First-principles data

| crystal | system | functional | remark | net growth per cycle (GPC) of Mo at 300 °C [atoms/nm²] |
|---|---|---|---|---|
| thermal ALD of Mo on Mo(110) from Mo(CO)6, then chd | doses: 10 Pa for 2 s then 100 Pa for 10 s, with 5 s purges, chd: 1,3-cyclohexadiene | a mean-field microkinetic model on rev-vdW-DF2 (worse than guessing on published processes) | this model missed its lab check; the model has no sink for the precursor's carbon, so any that stays limits growth; saturation is unsure, as dense layers rebuild the surface; unlimited, CVD-like growth from an endless supply of gas, with solid C favoured; the precursor alone deposits more if its residues can form a compound | 2500 |